Computed values

## anhydrous calcium sulfate (CaSO4) in F-43m
HSE06@PBE results
calculated Eg^dir: 6.686 eV

## Co2OTe in P3m1
r²SCAN results
calculated band gap Eg: 0.00 eV